DFT results

* ZnMgSe2 (space group P-4m2, No. 115), Ag_Zn, ordered alloy, chemical potentials referenced to the elemental phases: rev-vdW-DF2 with HSE06 band edges (remark: not checked against measurements) formation energy with Fermi level in mid gap 1.80 eV, most stable charge with Fermi level in mid gap -1 e
* V_Si near the Si2N2O/Si(001) interface, distance to interface 2: 5.0 Å, within Si, site coordination: 4 Si, Fermi level: Si VBM, reference phase: Si: HISS (remark: one site in one model; its rebonding leaves an atom further out short of a bond; not converged with the cell's size; not checked against measurements) formation energy (charge +2) 3.56 eV
* freestanding HfO2 membrane with (010) faces and 6 cation layers, derived from the polar oIII polymorph (Pca2_1), polar axis c, 2×1 cell, bare, doped with 1 Ti for Hf per 53 Å² cell, dopants in the outermost cation layer at the face with the higher vacuum level before doping: LDA on r2SCAN+rVV10 geometries (remark: not checked against measurements) solution energy (taking up rutile TiO2 and giving off monoclinic HfO2) -0.624 eV per Ti, change on doping in the vacuum-level step (face with the higher vacuum level before doping minus face with the lower vacuum level before doping) -0.18 eV
* Q³ α-cristobalite SiO2(101) surface (4.9 SiOH nm⁻²), band of the Si-O stretch of O bonded to Al and Si (mixed with the Al-O stretch of O bonded to Al and Si; one mode per cell) at the reacting site before the step Al-O-H* + HfCl4 → Al-O-HfCl3* + HCl (earlier: AlMe3 monomer binds at O-H and loses Me as CH4, then H2O replaces the grafted group's Me with OH, releasing CH4 (twice)), 1.6 nm² surface cell: PBEsol mean length of the stretching bonds 1.596 Å